We ran r²SCAN+rVV10 on Rb2PtCl6 (Fm-3m) and found that its pressure dependence of the mean index of refraction d⟨n⟩/dP is 46.84 10⁻³ per GPa, its maximum stress-optic constant C is 18.15 per TPa, its maximum acousto-optic figure of merit M_2 for longitudinal waves is 52.75 10⁻¹⁵ s³/kg and its largest Brillouin scattering figure of merit n⁷p²/ρv is 513 10⁻⁹ m² s/kg.
We ran r²SCAN+rVV10 on RbNaTe (P4/nmm) and found that its pressure dependence of the mean index of refraction d⟨n⟩/dP is 10.71 10⁻³ per GPa, its maximum stress-optic constant C is 11.86 per TPa, its maximum acousto-optic figure of merit M_2 for longitudinal waves is 4.80 10⁻¹⁵ s³/kg and its largest Brillouin scattering figure of merit n⁷p²/ρv is 91.2 10⁻⁹ m² s/kg.
When ilmenite-type TlSbO₃ (R-3) is calculated with r²SCAN+rVV10, the pressure dependence of the mean index of refraction d⟨n⟩/dP is 43.09 10⁻³ per GPa, the maximum stress-optic constant C is 44.22 per TPa, the maximum acousto-optic figure of merit M_2 for longitudinal waves is 157.6 10⁻¹⁵ s³/kg and the largest Brillouin scattering figure of merit n⁷p²/ρv is 1256.6 10⁻⁹ m² s/kg.
We ran r²SCAN+rVV10 on KIBr₂Cl₂ (I4cm) and found that its pressure dependence of the mean index of refraction d⟨n⟩/dP is 70.70 10⁻³ per GPa, its maximum stress-optic constant C is 92.95 per TPa, its maximum acousto-optic figure of merit M_2 for longitudinal waves is 555.15 10⁻¹⁵ s³/kg and its largest Brillouin scattering figure of merit n⁷p²/ρv is 2157 10⁻⁹ m² s/kg.
We ran r²SCAN+rVV10 on LaVO4 (P21/c) and found that its pressure dependence of the mean index of refraction d⟨n⟩/dP is 5.30 10⁻³ per GPa, its maximum stress-optic constant C is 8.76 per TPa, its maximum acousto-optic figure of merit M_2 for longitudinal waves is 5.43 10⁻¹⁵ s³/kg and its largest Brillouin scattering figure of merit n⁷p²/ρv is 228 10⁻⁹ m² s/kg.
We ran r²SCAN+rVV10 on RbCl₃ (P2₁2₁2₁) and found that its pressure dependence of the mean index of refraction d⟨n⟩/dP is 50.15 10⁻³ per GPa, its maximum stress-optic constant C is 93 per TPa, its maximum acousto-optic figure of merit M_2 for longitudinal waves is 100.27 10⁻¹⁵ s³/kg and its largest Brillouin scattering figure of merit n⁷p²/ρv is 1408.7 10⁻⁹ m² s/kg.
When Bi2CdS4 (Fd-3m) is calculated with r²SCAN, the pressure dependence of the mean index of refraction d⟨n⟩/dP is 0.45 10⁻³ per GPa, the maximum stress-optic constant C is 74.31 per TPa, the maximum acousto-optic figure of merit M_2 for longitudinal waves is 21.63 10⁻¹⁵ s³/kg and the largest Brillouin scattering figure of merit n⁷p²/ρv is 252.2 10⁻⁹ m² s/kg.
When TlTcO4 (Pnma) is calculated with r²SCAN+rVV10, the pressure dependence of the mean index of refraction d⟨n⟩/dP is 45.15 10⁻³ per GPa, the maximum stress-optic constant C is 41.81 per TPa, the maximum acousto-optic figure of merit M_2 for longitudinal waves is 111.3 10⁻¹⁵ s³/kg and the largest Brillouin scattering figure of merit n⁷p²/ρv is 1168.8 10⁻⁹ m² s/kg.
We ran r²SCAN+rVV10 on Ca3IrCl3 (Pm-3m) and found that its pressure dependence of the mean index of refraction d⟨n⟩/dP is 10.65 10⁻³ per GPa, its maximum stress-optic constant C is 10.3 per TPa and its maximum acousto-optic figure of merit M_2 for longitudinal waves is 9.08 10⁻¹⁵ s³/kg.
We ran r²SCAN+rVV10 on RbF₃ (R-3m) and found that its pressure dependence of the mean index of refraction d⟨n⟩/dP is 20.78 10⁻³ per GPa, its maximum stress-optic constant C is 39.52 per TPa, its maximum acousto-optic figure of merit M_2 for longitudinal waves is 51.4 10⁻¹⁵ s³/kg and its largest Brillouin scattering figure of merit n⁷p²/ρv is 567.6 10⁻⁹ m² s/kg.
We ran r²SCAN on ordered Cs₀.₅Li₀.₅Br (I-42d) and found that its pressure dependence of the mean index of refraction d⟨n⟩/dP is 39.11 10⁻³ per GPa, its maximum stress-optic constant C is 7.8 per TPa and its maximum acousto-optic figure of merit M_2 for longitudinal waves is 41.25 10⁻¹⁵ s³/kg.
When KAuI₂ (potassium diiodoaurate) (I-42m) is calculated with r²SCAN+rVV10, the pressure dependence of the mean index of refraction d⟨n⟩/dP is 113.98 10⁻³ per GPa, the maximum acousto-optic figure of merit M_2 for longitudinal waves is 652.2 10⁻¹⁵ s³/kg and the largest Brillouin scattering figure of merit n⁷p²/ρv is 3545.3 10⁻⁹ m² s/kg.